First-principles data

compound  symmetry  theory  result
monoclinic CsThS₂F  #11  r2SCAN + SOC  valence-band spin splitting Δv 0.00 meV; linear spin-splitting coefficient for holes 0.00 eV Å; SOC-induced conduction-band spin splitting 0.00 meV; spin-splitting parameter α of the conduction band 0.00 eV Å
hexagonal Ti₄ZnSnC₂  #187  DFT (r2SCAN)  volume per atom 14.3 A^3/atom